compound; case; functional; remark; charge state with the lowest formation energy at every Fermi level in the Si0.75Ge0.25 gap [e]
SiO2/Si0.75Ge0.25(001) interface with the Si0.75Ge0.25 strained to Si; Si dangling bond (backed by two Si and one Ge, a centre of the Pb family) with added O near the interface, within Si0.75Ge0.25, 0.9 Å from interface no. 1; r2SCAN meta-GGA; "one site in one model; shallow levels aren't counted; a lower structure may be missing; the passivant also bonds to other atoms; includes a wider rearrangement of the stack; its rebonding leaves an atom further out short of a bond"; 0.00
B on Si's site with added H near the interface of pseudomorphic Si0.75Ge0.25 on Si(001); in the silicon, 0.7 Å away from interface 1; HISS; "one site in one model; shallow levels aren't counted"; 0.00